Computed values

crystal	space group	system	theory	remark	result
SbOCl₂ → SbOCl + Cl (gas phase)	-	-	B2GP-PLYP-D3(BJ)//ωB97X-D3(BJ)	not checked against measurements	bond cleavage energy at 0 K 1.49 eV
α-quartz SiO₂	P3₂21	Nb(Si), charge 0, spin 1/2, about C2 symmetry, nucleus: Nb with 4 O at 1.89 to 1.90 Å, part of the defect and with the most spin	DD-PBE0 on HSE06 geometries	not checked against measurements	C_Q(⁹³Nb) -45.0 MHz